First-principles data

## Ca2PdInO6 (space group P21/c)
DFT-r2SCAN results
mean Bader charge (Ca): 1.60 e
mean Bader charge (Pd): 1.61 e
mean Bader charge (In): 1.96 e
mean Bader charge (O): -1.13 e

## Zr2Co12Si7 (space group P-6)
DFT-r2SCAN results
mean Bader charge (Zr): 1.75 e
mean Bader charge (Co): -0.44 e
mean Bader charge (Si): 0.25 e

## TiFePt3 (space group C2/c)
DFT-r2SCAN results
mean Bader charge (Ti): 1.62 e
mean Bader charge (Fe): 0.69 e
mean Bader charge (Pt): -0.77 e

## monoclinic Li2Fe(SO4)2
r²SCAN+U results
mean Bader charge (Li): 0.91 e
mean Bader charge (Fe): 1.59 e
mean Bader charge (S): 4.11 e
mean Bader charge (O): -1.45 e

## Sr3V2H2O5 (space group Immm)
DFT-r2SCAN results
mean Bader charge (Sr): 1.57 e
mean Bader charge (V): 1.75 e
mean Bader charge (O): -1.40 e
mean Bader charge (H): -0.61 e

## La2Rh2Al (space group Cmce)
DFT-r2SCAN results
mean Bader charge (La): 1.27 e
mean Bader charge (Rh): -1.82 e
mean Bader charge (Al): 1.09 e

## CaAgSb (space group P21/m)
r²SCAN+rVV10 results
mean Bader charge (Ca): 1.40 e
mean Bader charge (Ag): -0.25 e
mean Bader charge (Sb): -1.15 e

## Na2Cr2USe6 (space group C2/m)
DFT-r2SCAN results
mean Bader charge (Na): 0.86 e
mean Bader charge (Cr): 1.26 e
mean Bader charge (U): 1.97 e
mean Bader charge (Se): -1.04 e

## Sc2FeRu5Si2 (space group P4/mbm)
DFT-r2SCAN results
mean Bader charge (Sc): 1.63 e
mean Bader charge (Fe): 0.46 e
mean Bader charge (Ru): -1.02 e
mean Bader charge (Si): 0.68 e

## Rh2Pt2Cu (space group C2/m)
DFT-r2SCAN results
mean Bader charge (Rh): 0.10 e
mean Bader charge (Pt): -0.28 e
mean Bader charge (Cu): 0.36 e

## Tl2AuInBr6 (space group P1)
r²SCAN+rVV10 results
mean Bader charge (Tl): 0.72 e
mean Bader charge (Au): 0.18 e
mean Bader charge (In): 1.50 e
mean Bader charge (Br): -0.52 e

## CaVSi2O7 (space group C2)
r²SCAN+U results
mean Bader charge (Ca): 1.63 e
mean Bader charge (V): 2.31 e
mean Bader charge (Si): 3.32 e
mean Bader charge (O): -1.51 e

## BaCeI2Br2 (space group C2/c)
r²SCAN+U results
mean Bader charge (Ba): 1.55 e
mean Bader charge (Ce): 1.45 e
mean Bader charge (I): -0.72 e
mean Bader charge (Br): -0.78 e

## Sm2Zn17 (space group P63/mmc)
DFT-r2SCAN results
mean Bader charge (Sm): 1.45 e
mean Bader charge (Zn): -0.17 e

## Y6InS4 (space group Cmcm)
DFT-r2SCAN results
mean Bader charge (Y): 1.56 e
mean Bader charge (In): -2.19 e
mean Bader charge (S): -1.74 e

## AgCuF6 (space group R-3)
DFT-r2SCAN results
mean Bader charge (Ag): 1.67 e
mean Bader charge (Cu): 1.77 e
mean Bader charge (F): -0.57 e